DFT results

Within r2SCAN on HSE06 geometries, the complex formed by magnesium at the boron position and oxygen at the nitrogen position (Mg_B–O_N) in h-BN (P63/mmc, hexagonal) (expt. lattice, Q = -1, spin state S = 1/2, point symmetry ≈ Cs) is found to have a total net spin on boron atoms of 0.63 electrons, a total net spin on magnesium atoms of 0.16 electrons, a total net spin on nitrogen atoms of 0.17 electrons and a total net spin on oxygen atoms of 0.04 electrons.